DFT results

Q: What does DFT (r2SCAN) give for hexagonal HfNi6Ge6 (#191)?
A: The E_f is -0.30 eV per atom.

Task: estimate the vdW-DF3-opt1 result for the (010) surface of ZnAl3 (C2/m) (5.6 Å film) (remark: doubtful: it includes the strain energy of another functional's geometry).
Answer: specific surface energy 1.00 J m-2

Q: What does hybrid DFT (HSE06) give for the tetragonal RuIrCu (1 1 0) surface (#129) (d_slab = 7.6 Å)?
A: The calculated E_gap is 0.00 eV.

Q: What does HISS give for substitutional F on the O site (F_{O}) (next to 1 Cu and 2 W) in monoclinic CuGaW2O8 (#15) (sublattice concentration 1/32)?
A: The calculated E_LUMO − E_HOMO is 1.613 eV, the total spin moment ms of the cell is 1 Bohr magnetons and the largest local magnetic moment (spin contribution) is 0.463 Bohr magnetons.